According to r2SCAN+rVV10, Cs4BiCl (space group P4/mmm) has a volume of 54.7 A^3/atom. At the HSE06 level, cubic Cu$_{6}$TaNbSe$_{8}$ (space group F-43m, no. 216) shows an enthalpy of formation of -0.67 eV per atom. According to PBE, orthorhombic KBa (space group Cmcm, no. 63) has a volume of 69.1 A^3/atom. At the optB86b-vdW level, monoclinic PtTeI$_{8}$ (space group P2, no. 3) shows a net magnetization of 0.00 Bohr magnetons per atom. According to PBE, cubic Co$_{3}$CdN (space group Pm-3m, no. 221) has a net magnetization of 0.65 Bohr magnetons per atom. At the PBE level, TmPd₂Si₂ (space group I4/mmm, No. 139) (remark: 4f levels left out) shows a calculated electronic band gap of 0.00 eV. According to r2SCAN, monoclinic Ga$_{5}$Al$_{4}$As$_{5}$Te$_{6}$ (space group C2, no. 5) has a density ρ of 4.89 g/cm3, an energy relative to competing phases of 23 meV atom⁻¹ and a cohesive energy of 3.31 eV per atom. According to r2SCAN+rVV10, triclinic La$_{6}$PtI$_{10}$ (space group P-1, no. 2) has an enthalpy of formation of -1.60 eV per atom. According to r2SCAN, trigonal NaAgMnTe$_{2}$ (space group P3m1, no. 156) has a volume of 27.6 A^3/atom. At the r2SCAN+rVV10 level, hexagonal Ra$_{3}$MnS$_{5}$ (space group P6$_{3}$/m, no. 176) shows a net magnetization of 0.00 Bohr magnetons per atom. At the PBE level, rhombohedral CrSnF$_{4}$ (space group R3, no. 146) shows a calculated minimum direct band gap of 0.75 eV. According to PBE, Be2MnF6 (space group C2) has a density ρ of 1.98 g/cm3, an energy relative to competing phases of 36 meV atom⁻¹ and a cohesive energy of 4.95 eV per atom. According to r2SCAN, tetragonal LiScSe$_{2}$ (space group I-42d, no. 122) has a volume of 26.5 A^3/atom. At the HSE06 level, triclinic Cs$_{3}$AuO$_{3}$ (space group P-1, no. 2) shows a volume of 24.8 A^3/atom. According to PBE, inverse perovskite Ti$_{3}$InC has a net magnetization of 0.00 Bohr magnetons per atom. At the r2SCAN level, monoclinic RuP$_{4}$H$_{4}$ (space group C2/m, no. 12) shows a calculated electronic band gap of 0.00 eV. When Sb2O3 (senarmontite, Fd-3m) is measured, the band gap is 4.2 eV. At the PBE level, trigonal Sb$_{2}$O$_{3}$ (space group P-3m1, no. 164) shows a calculated electronic band gap of 0.43 eV. According to r2SCAN+D3, EuCl2·2H2O (space group C2/c) has a density ρ of 3.68 g/cm3 and an energy relative to competing phases of -24 meV atom⁻¹. According to a test of r2SCAN+U's magnetic order (no splitting calculated), 9R hexagonal perovskite CsCoF$_{3}$ has an average altermagnetic spin splitting (HSE06) of 0.000 eV. According to r2SCAN, monoclinic Cu$_{3}$Mo$_{2}$Cl$_{9}$ (space group Cm, no. 8) has a largest atomic magnetic moment of 2.04 μB and a magnetisation μ$_{0M}$ of 0.22 T. According to r2SCAN+U, Fe3TiO6 (space group P1) has a density ρ of 5.00 g/cm3 and an energy relative to competing phases of 17 meV atom⁻¹. At the r2SCAN level, tetragonal SrCo$_{2}$BeSi (space group P4/nmm, no. 129) shows an enthalpy of formation of -0.04 eV per atom. At the HSE06 level, tetragonal BaLaFeO$_{4}$ (space group I4mm, no. 107) shows a largest atomic magnetic moment of 3.89 μB and a magnetisation μ$_{0M}$ of 0.00 T. At the HSE06 level, TiBr2F (space group P42/mmc) shows a calculated electronic band gap of 2.46 eV. At the r2SCAN level, Mg₂ScRuO₆ (space group R3, No. 146) shows an enthalpy of formation of -2.53 eV per atom. At the r2SCAN+rVV10 level, Ba2AuInO6 (space group Fm-3m) shows an enthalpy of formation of -1.82 eV per atom. According to r2SCAN+rVV10, CuIn2AsSe2 (space group I-4m2) has a volume of 25.5 A^3/atom. At the r2SCAN level, cubic PdInSn (space group F-43m, no. 216) shows a net magnetization of 0.00 Bohr magnetons per atom. At the r2SCAN level, monoclinic NaLiGeO$_{3}$ (space group Pc, no. 7) shows a net magnetization of 0.00 Bohr magnetons per atom. At the the RPA on formation and cohesion (on PBEsol's orbitals) level, Heusler Rh2CuSn (space group Fm-3m) shows a cohesive energy in the random-phase approximation of 4.69 eV per atom. At the r2SCAN+U level, tetragonal CuNiO$_{2}$ (space group I4$_{1}$/amd, no. 141) shows a volume of 9.4 A^3/atom. According to r2SCAN, orthorhombic FeNiSi (space group Pnma, no. 62) has an incompressibility of 173 GPa.